Formula; Symmetry; System; Method; Net magnetic moment [μB/atom]
Ba₂CuWO₆; Fm3̄m; shear strain of +2.4% between the [110] and [001] directions; LDA; 0.00
Pb₃SnRu₂O₉; P4/mmm; biaxially strained by +3% in the (001) plane; PBEsol; 0.25
TiZr₂Zn; R3̄m; -; PBE; 0.00
V₂S₃Se; -; freestanding sheet, biaxial strain ε_∥ = +2%; PBEsol; 0.28
MoPdSi; F4̄3m; -; r2SCAN; 0.67
FeCo₃; Pmm2; -; LDA; 1.67
lacunar spinel Mo₄AlS₈; F4̄3m; biaxially strained by +1.5% in the (001) plane; HSE06; 0.08
CrVO₄ (chromium(III) vanadate); Pmn2₁; using the CrNbO₄ cell parameters; r2SCAN; 0.50